First-principles data

crystal  space group  case  theory  remark  result
C2 Cu1 N3  Cmcm  -  HISS  -  theoretical widest gap in the density of states around E_F 4.397 eV; theoretical E_LUMO − E_HOMO 4.397 eV
Bi2 Sb4 Se1 Te8  C2/m  free-standing 2D crystal, 1-layer  SevenNet-0+D3(BJ) (machine-learned potential)  -  ΔE_f -0.13 eV per atom
Co3 V1  Pm-3m  Sb on the Co site (Sb_Co), substituted fraction x = 1/24  DFT-LDA  doubtful: it includes the strain energy of another functional's geometry  ΔE_sub 1.05 eV
pyrochlore Lu2Ti2O7  Fd-3m  W on the Ti site (W_Ti), substituted fraction x = 1/8  hybrid DFT (HSE06)  -  theoretical widest gap in the density of states around E_F 2.465 eV; theoretical E_LUMO − E_HOMO 1.185 eV; total magnetic moment per cell 2 μB
VCrIr6  P-6m2  neutral Ir vacancy (site 1 of 2), 24-atom cell  MS-B86bl  -  D(E) averaged from about 0.4 eV below to about 0.4 eV above E_F 0.671 states/eV per atom
(100)-oriented Au1 In1 Pd3 surface  Cmcm  d_slab = 9.2 Å  GAM  doubtful: it includes the strain energy of another functional's geometry  surface energy 0.85 J/m2
Mo6 Ta1  R-3  Zr on the Ta site (Zr_Ta), substituted fraction x = 1/5  hybrid DFT (HSE06)  -  ΔE_sub 0.75 eV
Ag1 Cu4 Pt3  Pmm2  -  DFT (PBEsol)  -  polycrystalline shear wave velocity 1.941 km/s; θ_D from elastic constants 273.7 K
Ga2 Mn1 S4  I-4  Pb on the Ga site (Pb_Ga) (site 1 of 2), substituted fraction x = 1/10  PET-OMat-S (machine-learned potential)  -  ΔE_sub 1.63 eV
Mg2CdZnSe4  I-42m  -  HISS  -  theoretical lowest direct band-gap energy E_dir 3.067 eV
(11-20)-oriented Br6 Cs1 Mn1 Y1 surface  P312  d_slab = 7.0 Å  DFT-LDA  -  maximum spin magnetic moment on a single atom 4.245 μB
NbTe2  P-6m2  sheet, 2 layers  rVV10  -  D(E) averaged from about 0.2 eV below to about 0.2 eV above E_F 1.050 states/eV per atom
Ni1 Rh3 Ta2  C2  -  MACE-MPA-0 (machine-learned potential)  doubtful: the cell and its end members may not have kept one structure  ΔE_mix vs. Immm TaRh2 and Immm TaNi2 -0.731 meV/atom
(10-10)-oriented 2H-CuAlO2 surface  P6_3/mmc  d_slab = 4.9 Å  DFT (PBEsol)  -  ionisation energy 4.89 eV
2H-VS2  -  free-standing 2D crystal, 1-layer  r2SCAN+rVV10  -  ionisation energy 6.28 eV
(110)-oriented Al2 Ir1 Ru3 Ta2 surface  P4mm  d_slab = 4.3 Å  hybrid DFT (HSE06)  -  theoretical band gap E_g 0.00 eV
TiPdPb  F-43m  neutral Pb vacancy, 24-atom cell, from the pure elements  LAK  doubtful: it includes the strain energy of another functional's geometry  E_form 2.87 eV
Mn2AuC  R-3m  (11-20) surface, 8.6 Å film  WC  -  magnetic moment 1.25 μB/atom
(100)-oriented Cu1 La1 Pd1 Sn2 surface  P4/nmm  d_slab = 4.5 Å  r2SCAN+rVV10  -  WF 4.21 eV
Au3In  Pmmn  (001) surface, 15.4 Å film  r2SCAN+SOC  -  D(E) averaged from about 0.2 eV below to about 0.2 eV above E_F 0.291 states/eV per atom
Co3 Ga4 Mn1  P4/mmm  -  PBEsol+SOC  -  D(E) averaged from about 0.2 eV below to about 0.2 eV above E_F 0.441 states/eV per atom; maximum spin magnetic moment on a single atom 2.369 μB; magnitude of the largest atomic orbital magnetic moment 0.012 μB
MnSb2  Pa-3  (001) surface, 6.5 Å film  DFT (r2SCAN)  doubtful  WF 4.83 eV
N1 O2 Zr6  Pnnm  -  DFT (PBEsol)  -  ΔE_f -1.72 eV per atom
Mo1 O6 Rh2  P4_2/mnm  neutral O self-interstitial (O_i), supercell size: 36 atoms  DFT (r2SCAN)  -  D(E) averaged from about 0.4 eV below to about 0.4 eV above E_F 0.296 states/eV per atom